Calculated properties

## ordered CdSe0.2Te0.8 in Imm2
PET-OMat-S (machine-learned potential) results
frequency of the lowest Γ-point optical mode (negative values denote imaginary frequencies): 29.71 1/cm
direction-averaged lattice contribution to the thermal conductivity at room temperature: 3.880 W/m-K
lattice thermal conductivity (κ_xx + κ_yy + κ_zz)/3 at room temperature with one isotope per element: 3.917 W/m-K

## Ca3AlO in Pm-3m
MACE-MPA-0 (machine-learned potential) results
frequency of the lowest Γ-point optical mode (negative values denote imaginary frequencies): 124.7 1/cm

## In2SnSTe2 in P3m1
PET-MAD-S 1.6 (machine-learned potential) results
frequency of the lowest Γ-point optical mode (negative values denote imaginary frequencies): 48.15 1/cm

## ordered Cd0.5Zn0.5S in Pmn21, keeping the HgZnS2 lattice
HSE06 results
frequency of the lowest Γ-point optical mode (negative values denote imaginary frequencies): 52.87 1/cm

## MoVTe4 in P-6m2
r2SCAN+rVV10 results
frequency of the lowest Γ-point optical mode (negative values denote imaginary frequencies): 22.69 1/cm

## InPbSb in P63mc
WC results
frequency of the lowest Γ-point optical mode (negative values denote imaginary frequencies): 37.85 1/cm

## HfTaN in P3m1, keeping the HfZrN lattice
r2SCAN results
frequency of the lowest Γ-point optical mode (negative values denote imaginary frequencies): 82.14 1/cm
phonon resistivity ρ_ph perpendicular to c at room temperature: 43.37 μΩ-cm
c-axis resistivity due to electron-phonon scattering at room temperature: 26.95 μΩ-cm
electron-phonon coupling constant λ: 0.319
300 K electron mean free path: 7.871 nm

## SrCdWMoO8 in I-4
r2SCAN results
frequency of the lowest Γ-point optical mode (negative values denote imaginary frequencies): 85.88 1/cm

## Ba2AgCuS4 in C2/m, keeping the Sr2AgCuS4 lattice
r2SCAN results
frequency of the lowest Γ-point optical mode (negative values denote imaginary frequencies): -63.87 1/cm

## InGeS3 in P-31m
rVV10 results
frequency of the lowest Γ-point optical mode (negative values denote imaginary frequencies): 27.23 1/cm
direction-averaged lattice contribution to the thermal conductivity at room temperature: 2.922 W/m-K
lattice thermal conductivity κ_⊥ (normal to c) at room temperature: 2.992 W/m-K
c-axis lattice thermal conductivity at room temperature: 2.781 W/m-K
lattice thermal conductivity (κ_xx + κ_yy + κ_zz)/3 at room temperature with one isotope per element: 2.943 W/m-K

## Rh8PdPt in P4/m
MACE-MPA-0 (machine-learned potential) results
frequency of the lowest Γ-point optical mode (negative values denote imaginary frequencies): 117.9 1/cm

## Ga2AlP2As in P-3m1
r2SCAN results
frequency of the lowest Γ-point optical mode (negative values denote imaginary frequencies): 44.92 1/cm